Computed values

At the SCAN level, fluorite-type PbF₂ shows a theoretical band gap of 4.80 eV. In the lab, it shows a band gap of 5.0 eV (cubic). According to SCAN, KHF₂ (space group I4/mcm, #140) ((110) plane strained biaxially by +1.2%) has a theoretical band gap of 8.18 eV. According to PBE+D3(BJ), Na₆PBi (space group R-3m, #166) ((0001) plane strained biaxially by +1.2%) has a theoretical band gap of 0.00 eV. According to PBE0@PBE, InGaSe2 (space group P-6m2) has a theoretical band gap of 1.74 eV. According to HSE06 hybrid DFT, spinel CdY2Se4 (space group Fd-3m) has a theoretical band gap of 1.52 eV. At the PBE+D3(BJ) level, AgAsO₂ (space group P4mm, #99) (with the lattice vectors of AgSbO₂) shows a theoretical band gap of 0.00 eV. According to DFT-LDA, NiAl₅ (space group Immm, #71) (pressure: 1.5 GPa) has a theoretical band gap of 0.00 eV. According to r2SCAN meta-GGA, Ge₂Sn₅C₅ (space group Cm, #8) has a theoretical band gap of 0.00 eV.